DFT results

| compound | space group | method | result |
|---|---|---|---|
| V4CN | P21/c | DFT (r2SCAN) | interband imaginary permittivity ε″ at 0.5 eV 39; interband imaginary permittivity ε″ at 0.75 eV 43; interband imaginary permittivity ε″ at 1 eV 42; interband imaginary permittivity ε″ at 1.25 eV 32; interband imaginary permittivity ε″ at 1.5 eV 27; interband imaginary permittivity ε″ at 2 eV 26 |
| Hf₄V₃Mn₅ | Amm2 | DFT (r2SCAN) | incompressibility 110 GPa |
| ZrNbMo | I4mm | DFT (r2SCAN) | plasma frequency 5.09 eV; vF,rms 3.94 ×10⁵ m/s; ρ0λ product 8.54 ×10⁻¹⁶ Ω m²; plasma frequency along the direction where it is lowest 3.98 eV; maximum plasma frequency 5.56 eV; product of resistivity and electron mean free path along the most favourable axis 7.18 ×10⁻¹⁶ Ω m² |
| Pr₃Ni | Pnma | DFT (r2SCAN) | minimum Pr–Ni interatomic distance 2.83 angstrom |
| Ti4SnSiC2 | P-6m2 | DFT (r2SCAN) | silicon 3p band centre (filled states only, Fermi level at zero) -3.13 eV; C 2p orbital occupancy per atom 3.4; carbon 2p band centre (filled states only, Fermi level at zero) -3.67 eV |
| Cr₄GeSiC₂ | P6̄m2 | DFT (r2SCAN) | real relative permittivity (n² − k²) at 633 nm 4.0; ε2 at 633 nm 20 |
| Na₂CuV₂O₄F₆·2H₂O | P2₁/c | DFT (r2SCAN) | magnetization 0.054 T |
| CuCmO₂ | R3̄m | r²SCAN shifted to the HSE06 gap | direct absorption edge (α = 1 μm⁻¹) 4.02 eV; calculated onset–gap separation (E_onset − E_gap) 0.29 eV; direct absorption edge (α = 10 μm⁻¹) 4.22 eV; direct-transition absorption coefficient α(589 nm) 0.00 per μm; photovoltaic efficiency limit of a 0.5 μm film from direct optical transitions 0.0 % |
| NiPt₃Si₄ | P2₁/m | DFT (r2SCAN) | R at λ = 450 nm 45 %; R at λ = 550 nm 43 %; R at λ = 633 nm 42 %; R at λ = 650 nm 42 % |
| CsNaCoCl4 | P21/m | r²SCAN+U+rVV10 | θCW -3.8 K |
| Tb3Mn3Ga2Si | P-62m | DFT (r2SCAN) | non-4f contribution to the total magnetic moment 0.00 μB per formula unit |
| Co2Ir | Pnma | DFT (r2SCAN) | magnetization 1.51 T; spin polarisation P(EF) -55 % |